tetragonal Zr2AuGa2 [P4/mbm, no. 127] was studied in r2SCAN, where its zirconium 4d density of states at the Fermi energy per eV per zirconium atom equals 0.48, its gold 5d density of states at the Fermi energy per eV per gold atom equals 0.096, its gallium 4s density of states at the Fermi energy per eV per gallium atom equals 0.018 and its gallium 4p density of states at the Fermi energy per eV per gallium atom equals 0.13.
monoclinic AuH3SBr3 [Pc, no. 7] was studied in r²SCAN+rVV10, where its average volume per atom equals 20 Å³/atom.
Ag2Cr2O7 [C2/m] was studied in r2SCAN, where its elastic stiffness C11 equals 92.5 GPa, its elastic stiffness C12 equals 34.6 GPa, its elastic stiffness C13 equals 44.2 GPa, its elastic stiffness C22 equals 70.2 GPa, its elastic stiffness C23 equals 55.4 GPa and its elastic stiffness C33 equals 70.6 GPa.
Within r2SCAN, tetragonal Sc6ZrSn [P4/mmm, no. 123] is found to have an imaginary part of the interband dielectric function at 3 eV of 11 and an imaginary part of the interband dielectric function at 5 eV of 6.2.